First-principles data

ordered PbS0.25Te0.5Se0.25 (C2/m) / PET-OMAD-S (machine-learned potential) / ΔE_mix vs. R-3m Pb4SSe3 and R-3m Pb4STe3: 1.013 meV/atom